DFT results

Q: What does BLYP give for the (10-10) surface of K5CuSb2 in R-3m (8.5 Å film) (remark: doubtful: it includes the strain energy of another functional's geometry)?
A: The surface energy is 0.4 J/m2.

Task: estimate the HISS result for the (1 0 0) TiCu2 surface in Cmcm (t_film = 11.8 Å) (remark: doubtful: it includes the strain energy of another functional's geometry).
Answer: surface energy 2.4 J/m2

Q: What does PET-OMat-S (machine-learned potential) give for the (110) surface of Ti2TaFe in P4/mmm (6.3 Å film)?
A: The surface energy is 2.0 J/m2.

Q: What does r2SCAN+SOC give for the (1 0 1) Nb8Au surface in I4/mmm (t_film = 6.4 Å) (remark: doubtful: it includes the strain energy of another functional's geometry)?
A: The surface energy is 2.5 J/m2.

Task: estimate the HSE06 result for the (10-10) BaCu2Al surface in P63/mmc (t_film = 7.4 Å) (remark: doubtful: it includes the strain energy of another functional's geometry).
Answer: surface energy 1.0 J/m2

Task: estimate the LDA result for the (1 1 0) V3Al surface in P4/mmm (t_film = 10.8 Å) (remark: doubtful: it includes the strain energy of another functional's geometry).
Answer: surface energy 2.6 J/m2

Q: What does HSE06 give for the (1 0 0) ZrIr2In surface in I4/mmm (t_film = 6.4 Å) (remark: doubtful: it includes the strain energy of another functional's geometry)?
A: The surface energy is 2.2 J/m2.

Q: What does r2SCAN give for the (1 1 0) C54-titanium disilicide surface (t_film = 8.2 Å)?
A: The surface energy is 2.3 J/m2.

Q: What does PBEsol give for the (0001) surface of Ni3AuSb8 in R-3 (7.3 Å film)?
A: The surface energy is 1.2 J/m2.

Task: estimate the PET-OMAD-S (machine-learned potential) result for the (0 1 0) CuSnBiTe3 surface in P21/m (t_film = 4.2 Å).
Answer: surface energy 0.2 J/m2

Q: What does PBEsol give for the (100) surface of Ca2Hf3O8 in C2/m (10.5 Å film)?
A: The surface energy is 0.8 J/m2.

Task: estimate the PBEsol result for the (11-20) K3Cl2I surface in P-3m1 (t_film = 6.9 Å).
Answer: surface energy 0.2 J/m2

Task: estimate the PBEsol result for the (11-20) HfTaCN surface in P3m1 (t_film = 7.7 Å).
Answer: surface energy 3.4 J/m2

Q: What does r2SCAN+SOC give for the (0001) rhodium surface in R-3m (t_film = 13.1 Å)?
A: The surface energy is 2.1 J/m2.

Task: estimate the HSE06 result for the (001) surface of ThCrS3 in Pnma (5.8 Å film) (remark: not the ground state; doubtful: it includes the strain energy of another functional's geometry).
Answer: surface energy 0.4 J/m2

Q: What does r2SCAN give for the (0 0 1) BaPt4In6 surface in I-42m (t_film = 10.0 Å)?
A: The surface energy is 1.0 J/m2.

Q: What does PBEsol give for the (1 0 0) TiPdNiAu surface in I-4m2 (t_film = 7.7 Å)?
A: The surface energy is 2.2 J/m2.

Task: estimate the r2SCAN+SOC result for the (11-20) surface of Y3AuZn2 in P-3m1 (7.5 Å film) (remark: doubtful: it includes the strain energy of another functional's geometry).
Answer: surface energy 1.1 J/m2

Task: estimate the PET-OMat-S (machine-learned potential) result for the (1 0 0) Hf4Fe surface in I4/m (t_film = 3.8 Å).
Answer: surface energy 1.9 J/m2

Task: estimate the PET-OMat-S (machine-learned potential) result for the (1 0 1) Zr3PdZn2 surface in P4/mmm (t_film = 12.5 Å).
Answer: surface energy 1.5 J/m2

Q: What does HSEsol give for the (10-10) surface of D019 Fe3Ga in P63/mmc (4.4 Å film) (remark: doubtful: it includes the strain energy of another functional's geometry)?
A: The surface energy is 1.8 J/m2.

Q: What does TM give for the (0 0 1) BaPtGa surface in P213 (t_film = 10.2 Å) (remark: doubtful: it includes the strain energy of another functional's geometry)?
A: The surface energy is 0.9 J/m2.

Task: estimate the PBEsol result for the (110) surface of Ga2PBi in I-42d (10.4 Å film).
Answer: surface energy 0.6 J/m2

Task: estimate the HSE06 result for the (11-20) ScInS2 surface in P63/mmc (t_film = 7.3 Å).
Answer: surface energy 0.5 J/m2

Q: What does r2SCAN+rVV10 give for the (001) surface of TaNi4P2 in P42/mnm (8.7 Å film) (remark: doubtful: it includes the strain energy of another functional's geometry)?
A: The surface energy is 2.5 J/m2.

Q: What does r2SCAN give for the (1 0 1) Co5InAl4 surface in P4/mmm (t_film = 5.6 Å)?
A: The surface energy is 2.2 J/m2.

Q: What does r2SCAN give for the (1 0 1) tetragonal VIr surface (t_film = 17.4 Å)?
A: The surface energy is 2.2 J/m2.

Q: What does MACE-MPA-0 (machine-learned potential) give for the (1 0 1) PdAuAl4 surface in P4/mmm (t_film = 13.7 Å)?
A: The surface energy is 0.9 J/m2.

Task: estimate the r2SCAN result for the (100) surface of HfTaSi in P4/nmm (5.7 Å film).
Answer: surface energy 2.6 J/m2

Q: What does SevenNet-l3i5 (machine-learned potential) give for the (0 0 1) IrNi3B2 surface in C2/m (t_film = 12.0 Å)?
A: The surface energy is 2.1 J/m2.

Q: What does PET-OMat-S (machine-learned potential) give for the (10-10) Sc2Rh4ZnSn surface in R-3m (t_film = 5.1 Å)?
A: The surface energy is 1.6 J/m2.

Task: estimate the r2SCAN+rVV10 result for the (1 0 0) Ti3In surface in I4/mmm (t_film = 8.0 Å) (remark: doubtful: it includes the strain energy of another functional's geometry).
Answer: surface energy 2.0 J/m2